DFT (r2SCAN) gives NbZr₂N₃ (#164) (remark: doubtful: it includes the strain energy of another functional's geometry) an enthalpy of formation of -1.71 eV per atom.